Computed values

Compound, Space group, Theory, Calculated Eg^dir [eV]
ordered BaCl0.4Br1.6, P4/n, HSE06@PBE, 5.621